Q: What does DFT-r2SCAN give for HfNb3Pt4Si4 (Pm)?
A: The energy of formation is -0.94 eV/atom.

Task: estimate the DFT (LDA) result for trigonal Hf3Zr2TaN6 (P3m1) (remark: doubtful: it includes the strain energy of another functional's geometry).
Answer: energy of formation -2.02 eV/atom

Task: estimate the DFT-PBEsol result for orthorhombic PbPd6Bi (Cmmm) (Cmmm order).
Answer: energy of formation -0.28 eV/atom

Task: estimate the PET-OMat-S (machine-learned potential) result for tetragonal Ag5In2Sn (I4/mmm).
Answer: energy of formation 0.02 eV/atom

Q: What does MACE-MPA-0 (machine-learned potential) give for TaNb2ZrS8 (P-6m2) (remark: doubtful: it includes the strain energy of another functional's geometry)?
A: The energy of formation is -1.09 eV/atom.

Q: What does DFT-PBEsol give for tetragonal ScSnN2 (P4/mmm)?
A: The energy of formation is -0.74 eV/atom.

Task: estimate the DFT-HSE06 result for CeNiMg (P-62m).
Answer: energy of formation -0.21 eV/atom

Task: estimate the DFT-PBEsol result for Ir2Cu4Al9 (P-3m1).
Answer: energy of formation -0.45 eV/atom